Simulation summary

CuGe2P3 (Cc), (100) surface / r2SCAN (remark: may be polar) / E_surf: 0.97 J/m^2
silver bismuth telluride (P3m1) / rev-vdW-DF2 / ρ: 7.21 g/cm^3 / E_hull (compound itself excluded from the hull): 30 meV atom⁻¹; vs measured: AgBiTe2 (phase not stated): density = 8.14 g/cm³ (X-ray density)
LaTcN3 (C2/c) / r2SCAN / ΔHf: -0.78 eV atom⁻¹
Ca2AuAs (Fm-3m) / r2SCAN / volume: 23.6 Å^3/atom